DFT results

Compound; Case; Theory; Remark; Result
clean C54-TiSi₂(001); "surface Si atom (bonded to Si and 4 Ti, and to Ga of the adsorbate; level with the adsorbate-free surface's top heavy atom) beside reacted GaCl3 (split into Ga (on Si) and 3 × Cl (on Ti)), areal coverage of 0.64 per square nanometer"; RPBE ΔSCF on r²SCAN+rVV10 geometries; "its lab check passed, but had no case like this; the thin slab distorts; the surface is metastable, as it has a lower form; other products may be lower"; "EB(Si 2p3/2) (EF = 0, calibrated to one experimental line) 99.20 eV; ΔEB(Si 2p3/2) relative to the substrate line 0.12 eV"
surface-hydroxylated (0001) α-Al₂O₃ (areal density of bridging OH = 15.3 nm⁻²); "Si atom (in a molecule with no bond to the surface; bonded to N and 3 C) of intact adsorbed trimethyl(pyrrolidino)silane, areal coverage of 0.73 per square nanometer"; HSE06 ΔSCF on r²SCAN+rVV10 geometries; its lab check passed, but had no case like this; Si 2p3/2 binding energy (referenced to the vacuum level of the adsorbate-free surface, calibrated to one measured line) 105.10 eV
bare silicon (111) in the adatom and rest-atom (2×2) reconstruction; "surface Si atom (bonded to 4 Si, and to O of the adsorbate; level with the adsorbate-free surface's top heavy atom) beside intact adsorbed EtOH, areal coverage of 0.65 per square nanometer"; r²SCAN ΔSCF on r²SCAN+rVV10 geometries; the real surface's full reconstruction is left out; "Si 2p3/2 binding energy (referenced to the vacuum level of the adsorbate-free surface, calibrated to one measured line) 105.24 eV; ΔEB(Si 2p3/2) relative to the substrate line 1.16 eV; Si 2p3/2 initial-state shift vs. the substrate line 1.28 eV; final-state (screening) contribution to the Si 2p3/2 binding energy shift from the substrate line -0.12 eV"
β-Si3N4(0001) with 6.0 Si-H and 6.0 NH per nm²; "surface Si atom (bonded to H and 2 N, and to O of the adsorbate; 0.1 Å below the adsorbate-free surface's top heavy atom) beside reacted O3 (split into OH (with H from the slab, on Si), O (on Si) and O (on N)), coverage 0.67 per nm²"; HSE06 ΔSCF on r²SCAN+rVV10 geometries; "its lab check passed, but had no case like this; other products may be lower"; "Si 2p3/2 binding energy (referenced to the vacuum level of the adsorbate-free surface, calibrated to one measured line) 104.63 eV; ΔEB(Si 2p3/2) relative to the substrate line -0.98 eV"
hydrogen-passivated Si₀.₅Ge₀.₅(100)-2×1 surface (one H on each dimer atom); "Si atom (in C4H13N2Si; bonded to H and 2 N, and to Si of the surface) of the adsorbed product of the step Si-H* + SiH(NMe2)3 → Si-SiH(NMe2)2* + HNMe2, areal coverage of 0.82 per square nanometer"; HSE06 ΔSCF on r²SCAN+rVV10 geometries; "its lab check passed, but had no case like this; one random arrangement of the alloy; the product may have lower forms"; "Si 2p3/2 binding energy (referenced to the vacuum level of the adsorbate-free surface, calibrated to one measured line) 104.98 eV; ΔEB(Si 2p3/2) relative to the substrate line 0.98 eV"
α-cristobalite SiO₂(101) slab with single (Q3) silanols at a coverage of 4.9 nm⁻²; "Si atom (in a molecule with no bond to the surface; bonded to 2 O and 2 C) of intact adsorbed SiMe2(OMe)2, areal coverage of 0.61 per square nanometer"; r²SCAN ΔSCF on r²SCAN+rVV10 geometries; its lab check passed, but had no case like this; "Si 2p3/2 binding energy (referenced to the vacuum level of the adsorbate-free surface, calibrated to one measured line) 107.39 eV; ΔEB(Si 2p3/2) relative to the substrate line -1.25 eV; Si 2p3/2 initial-state shift vs. the substrate line -1.10 eV; final-state (screening) contribution to the Si 2p3/2 binding energy shift from the substrate line -0.15 eV"
Ru(0001), with a quarter layer of O in hcp hollows (2×2); "Si atom (in C8H20N2Si; bonded to 2 N, and to O and Ru of the surface) of reacted SiH2(NHtBu)2 (split into C8H20N2Si (on O and Ru) and 2 × H (on Ru)), coverage 0.57 per nm²"; r²SCAN ΔSCF on r²SCAN+rVV10 geometries; "its lab check passed, but had no case like this; other products may be lower"; EB(Si 2p3/2) (EF = 0, calibrated to one experimental line) 100.54 eV
fluorinated monoclinic HfO2(-111), with 18.3 F per nm²; "Si atom (bonded to 3 H and N; Si-N 1.70 Å) of intact adsorbed trisilylamine, coverage 0.76 per nm²"; PBEsol ΔSCF on r²SCAN+rVV10 geometries; "its lab check passed, but had no case like this; the surface is metastable, as it has a lower form; a bond of the surface opens"; Si 2p3/2 binding energy (referenced to the vacuum level of the adsorbate-free surface, calibrated to one measured line) 107.11 eV
hydroxyl-covered monoclinic ZrO₂(1̄11) with a bridging OH density of 4.5 × 10¹⁴ cm⁻²; Si atom (bonded to C and 2 Cl, and to 2 O of the surface) of intact adsorbed Si(nPr)Cl3, areal coverage of 0.75 per square nanometer; PBEsol ΔSCF on r²SCAN+rVV10 geometries; "its lab check passed, but had no case like this; partly dissociated, with a bond stretched by over 18%; at best metastable, as a reacted form is lower; a bond of the surface opens"; Si 2p3/2 binding energy (referenced to the vacuum level of the adsorbate-free surface, calibrated to one measured line) 106.87 eV
bare Ir(111) slab; Si atom (bonded to 4 Br, and to Ir of the surface) of intact adsorbed SiBr4, areal coverage of 0.98 per square nanometer; RPBE ΔSCF on r²SCAN+rVV10 geometries; "its lab check passed, but had no case like this; at best metastable, as a reacted form is lower"; EB(Si 2p3/2) (EF = 0, calibrated to one experimental line) 101.05 eV